DFT results

Within r²SCAN, La2N2S (C2/c) is found to have a formation energy of -1.80 eV/atom. MgZr4N5 (I4/m, #87) was studied in r²SCAN, where its formation energy equals -1.83 eV/atom. C4H6N10 (P21/c, #14) was studied in HSE, where its formation energy equals -0.03 eV/atom. YCoGa2 (Cmmm, #65) was studied in r2SCAN+rVV10, where its formation energy equals -0.55 eV/atom. Pb2Ti3O8 (C2/m, #12) was studied in r²SCAN, where its formation energy equals -2.70 eV/atom. Within r2SCAN+rVV10, Sc2Te (Pnma, #62) is found to have a formation energy of -0.95 eV/atom. KPr3Te4 (P63/mmc, #194) was studied in r2SCAN+rVV10, where its formation energy equals -1.68 eV/atom. Within r²SCAN, MnRhBe2 (Fm-3m) is found to have a formation energy of -0.49 eV/atom. Within r²SCAN, HfIrGe (Pnma, #62) is found to have a formation energy of -0.90 eV/atom. 10H-SiC (P3m1, #156) was studied in HSE, where its formation energy equals -0.28 eV/atom. Experiment gives SiC (β, cubic, F-43m) a formation enthalpy of -65.3 kJ/mol (298 K). Y3Bi2Te (I4/mmm, #139) was studied in r²SCAN, where its formation energy equals -1.28 eV/atom. Within HSE, HfTeO5 (C2/c, #15) is found to have a formation energy of -2.04 eV/atom. Ba3Sr3Bi2N2 (P63/mmc, #194) was studied in r2SCAN+rVV10, where its formation energy equals -1.09 eV/atom. Cu2MnTe3 (P21/m, #11) was studied in r²SCAN, where its formation energy equals -0.25 eV/atom. zinc-blende AlP (F-43m, #216) was studied in HSE, where its formation energy equals -0.74 eV/atom. Measurements on it find a formation enthalpy of -164.5 kJ/mol (298 K, relative to white phosphorus). Within r²SCAN, BaPd2Bi (Pmmn, #59) is found to have a formation energy of -0.67 eV/atom. Within r²SCAN, Ni2CuB (C2/m, #12) is found to have a formation energy of -0.17 eV/atom. Cd2GeSe4 (I-42m, #121) was studied in HSE, where its formation energy equals -0.57 eV/atom. Within r2SCANh, Cu2Al2SeS3 (C2, #5) is found to have a formation energy of -0.97 eV/atom. HIO3 (P212121, #19) was studied in HSE06+D3, where its formation energy equals -0.44 eV/atom. In the lab, it shows a formation enthalpy of -230.1 kJ/mol, or -0.477 eV/atom (single crystal, 298 K). Within r²SCAN, Li2Ba2In (P4/mbm, #127) is found to have a formation energy of -0.16 eV/atom. Within vdW-DF3-opt2, Ba4N2Cl5 (Immm, #71) is found to have a formation energy of -2.13 eV/atom. Within optB86b-vdW, N2O (Pnma, #62) is found to have a formation energy of -0.01 eV/atom. LaGaTe2 (Cmcm, #63) was studied in r2SCAN+rVV10, where its formation energy equals -1.23 eV/atom.